DFT results

Crystal & Symmetry & System & Method & Result & experiment \\
\hline
SnTe & P63/mmc & - & r2SCAN & hole mass (harmonic mean over directions) 0.089 m_e & SnTe (Fm-3m): hole mass = 0.07 m_e \\
CuPd5P2As2 & Fmm2 & biaxial ε∥ = +2.4%, (010) plane & PET-OMat-S (machine-learned potential) & volume 18 Å³/atom & - \\
Na2VO3 & Cmc21 & same cell size and shape as Na2SiO3 & r2SCAN & net magnetic moment 0.2 μB/atom & - \\
AlB3N3P & Pmm2 & external pressure of 1.5 GPa & PBEsol+D3 & mean electron effective mass 0.40 m_e & - \\